Task: estimate the optB86b-vdW+SOC result for Pb2FeNbO6 (space group No. 225) (+1.6% strain applied along the [110] axis) (remark: not the ground state).
Answer: near-Fermi-level density of states (DOS, window half-width ≈ 0.2 eV) 0.173 states/eV per atom, largest atomic spin magnetic moment 3.928 μB and largest orbital moment magnitude on any atom 0.027 μB
In the lab, unstrained PbFe0.5Nb0.5O3 (alloy, rhombohedral perovskite, R3) shows an ordered moment of 0.8 μB (polycrystal, for Fe, 77 K, neutron diffraction).